Relaxed structures from a DFT study of Li on Al's site next to a vacancy of N in AlN (P63mc)

They can include metastable forms, forms that only their symmetry keeps from distorting, and reference structures, such as a clean host or a free molecule. Many lattices were held, and may come from another functional. Learned potentials proposed many of the starting structures, and made any amorphous part.

A supercell with the defect (79 Al, 1 Li and 79 N atoms, net moment 1 μB), relaxed in HSE06:
159
Lattice="-12.4285 0 0 6.2142 -5.3817 9.9579 -1.5536 13.4542 0" pbc="T T T"
Al -9.321 1.794 0.001
Al -6.218 1.793 0.001
Al -7.775 4.48 0.005
Al -4.669 4.47 0.001
Al -3.106 7.031 0.05
Al -12.418 7.173 0.004
Al -6.23 7.204 0.002
Al -10.856 9.873 0.004
Al -3.141 12.561 0.003
Al -1.43 9.941 0.053
Li -4.846 9.976 0.079
N -10.879 -0.902 1.897
N -7.77 -0.899 1.902
N -4.661 -0.893 1.906
N -1.546 -0.889 1.906
N -9.323 1.794 1.912
N -6.215 1.796 1.904
N -3.106 1.798 1.898
N 0.003 1.797 1.898
N -10.871 4.485 1.905
N -7.773 4.479 1.916
N -4.658 4.491 1.898
N -1.553 4.49 1.893
N -9.321 7.178 1.896
N -6.214 7.167 1.906
N -3.1 7.178 1.894
N 0 7.177 1.895
N -10.882 9.865 1.9
N -7.771 9.866 1.904
N -1.554 9.86 1.897
N -4.647 9.86 2.03
Al -10.881 0.893 2.483
Al -7.762 0.891 2.483
Al -4.656 0.891 2.485
Al -1.555 0.897 2.486
Al -9.323 3.587 2.497
Al -6.21 3.586 2.484
Al -3.106 3.587 2.487
Al -0.001 3.587 2.482
Al -10.869 6.284 2.482
Al -7.766 6.286 2.481
Al -4.675 6.284 2.5
Al -1.541 6.277 2.501
Al -9.314 8.975 2.487
Al -6.193 8.981 2.479
Al -3.133 8.985 2.507
Al 0.009 8.964 2.505
Al -4.658 11.639 2.479
Al -10.874 11.66 2.49
Al -7.758 11.656 2.483
Al -1.566 11.673 2.5
N -9.323 -1.793 4.392
N -6.213 -1.793 4.392
N -3.104 -1.774 4.404
N 0 -1.798 4.395
N -7.762 0.893 4.389
N -4.659 0.903 4.391
N -1.551 0.902 4.387
N 1.549 0.889 4.384
N -9.325 3.588 4.432
N -6.206 3.589 4.388
N -3.106 3.589 4.385
N -0.006 3.589 4.377
N -7.768 6.283 4.385
N -4.656 6.281 4.394
N -1.552 6.278 4.386
N 1.55 6.288 4.377
N -9.327 8.973 4.387
N -6.228 8.962 4.403
N -3.083 8.956 4.41
N 0.001 8.973 4.392
Al -9.323 1.763 4.941
Al -7.744 4.502 4.941
Al -4.66 9.869 4.938
Al -7.763 -0.906 4.975
Al -4.656 -0.896 4.975
Al -1.557 -0.892 4.982
Al 1.55 -0.905 4.981
Al -6.207 1.792 4.972
Al -3.103 1.794 4.979
Al -0.005 1.796 4.975
Al -4.651 4.487 4.979
Al -1.556 4.485 4.981
Al 1.52 4.506 4.956
Al -9.324 7.182 4.975
Al -6.214 7.183 4.979
Al -3.1 7.175 4.994
Al -0.003 7.18 4.986
Al -7.768 9.864 4.977
Al -1.552 9.863 4.995
Al 1.555 9.865 4.984
N -6.216 -3.587 6.88
N -3.105 -3.588 6.864
N 0.003 -3.586 6.889
N 3.107 -3.59 6.883
N -7.768 -0.897 6.879
N -4.662 -0.893 6.881
N -1.549 -0.894 6.883
N 1.555 -0.897 6.883
N -6.214 1.795 6.878
N -3.103 1.796 6.881
N 0.005 1.791 6.865
N 3.108 1.78 6.872
N -7.757 4.49 6.871
N -4.661 4.484 6.878
N -1.555 4.49 6.866
N 1.539 4.494 6.869
N -9.317 7.175 6.864
N -6.214 7.17 6.883
N -3.107 7.172 6.889
N -0.006 7.177 6.869
Al 3.097 3.594 7.154
Al -6.209 -1.796 7.464
Al -3.104 -1.797 7.457
Al -0.003 -1.795 7.472
Al 3.107 -1.799 7.468
Al -7.756 0.89 7.456
Al -4.652 0.896 7.467
Al -1.548 0.899 7.476
Al 1.536 0.895 7.461
Al -6.201 3.584 7.458
Al -3.097 3.592 7.473
Al -0.013 3.584 7.512
Al -7.775 6.296 7.46
Al -4.658 6.28 7.471
Al -1.548 6.277 7.478
Al 1.551 6.296 7.513
Al -6.209 8.975 7.454
Al -3.11 8.971 7.465
Al 0 8.963 7.481
Al 3.108 8.966 7.475
N -0.091 3.526 9.337
N 1.561 6.392 9.338
N -4.658 -4.481 9.364
N -1.559 -4.483 9.372
N 1.541 -4.466 9.375
N 4.678 -4.465 9.372
N -6.206 -1.787 9.368
N -3.109 -1.799 9.368
N -0.006 -1.79 9.375
N 3.107 -1.788 9.37
N -4.661 0.9 9.369
N -1.559 0.874 9.376
N 1.556 0.902 9.362
N 4.667 0.897 9.359
N -6.217 3.586 9.36
N -3.126 3.59 9.369
N -7.773 6.277 9.362
N -4.667 6.28 9.372
N -1.556 6.281 9.373
Al -6.21 -3.584 9.954
Al 3.107 -3.596 9.954
Al -4.652 -0.896 9.955
Al 4.669 -0.919 9.955
Al -3.097 1.799 9.952
Al -1.533 4.472 9.952
Al -6.207 7.191 9.956
Al -3.099 7.173 9.957
Al 0.021 7.17 9.953
